Simulation summary

Q: What does r2SCAN+U give for the (100) surface of YCuO3 (Pnma)?
A: The valence band maximum below the vacuum level is 6.16 eV.

Q: What does r2SCAN meta-GGA give for NbPdZn2 (P4mm)?
A: The enthalpy of formation is -0.33 eV atom⁻¹.

Q: What does r2SCAN+rVV10 give for RuIrO$_4$ (Cmmm)?
A: The cell volume per atom is 10.4 Å^3/atom.

Task: estimate the r2SCAN meta-GGA result for MgFeAs (P4/nmm).
Answer: maximum magnetic moment on an individual atom 2.90 μB, J$_s$ 0.00 T, magnitude of the spin polarisation of the Fermi-level density of states 0.00 % and lowest energy among non-FM spin configurations, referenced to FM -13 meV per magnetic atom